Calculated properties

SrCa4Mg2 (Cmmm) was studied in r2SCAN, where its minimum Mg–Mg interatomic distance equals 3.07 angstrom, its shortest Ca–Mg distance equals 3.52 angstrom and its shortest Sr–Mg distance equals 3.94 angstrom.
UNaO₂F₂ (P2₁/c, monoclinic) was studied in r2SCAN+U, where its shortest U–O distance equals 2.11 angstrom, its shortest U–F distance equals 2.18 angstrom and its shortest Na–F distance equals 2.25 angstrom.
Within r2SCAN, AgPd₆Ba₂Si (C2/m, monoclinic) is found to have a shortest Pd–Si distance of 2.36 angstrom, a shortest Pd–Ag distance of 2.73 angstrom and a shortest Ba–Pd distance of 3.20 angstrom.
Within r2SCAN, Cs2RbAmF6 (R-3m) is found to have a shortest Am–F distance of 2.27 angstrom, a shortest Rb–F distance of 2.71 angstrom and a shortest Cs–F distance of 3.06 angstrom.
Within r2SCAN, CoMnGe (Ima2, orthorhombic) is found to have a shortest Co–Ge distance of 2.34 angstrom and a shortest Mn–Ge distance of 2.52 angstrom.
Ag₂GeSiSe₄ (Pmn2₁, orthorhombic) was studied in r2SCAN+rVV10, where its shortest Si–Se distance equals 2.26 angstrom, its shortest Ge–Se distance equals 2.52 angstrom and its shortest Ag–Se distance equals 2.62 angstrom.
InCu₂RuSc₄ (R3̄m, rhombohedral) was studied in r2SCAN, where its shortest Sc–Ru distance equals 2.65 angstrom, its shortest Sc–Cu distance equals 2.78 angstrom and its shortest Sc–In distance equals 2.95 angstrom.
SrRhZn (Pnma) was studied in r2SCAN, where its shortest Rh–Zn distance equals 2.61 angstrom and its shortest Sr–Rh distance equals 3.07 angstrom.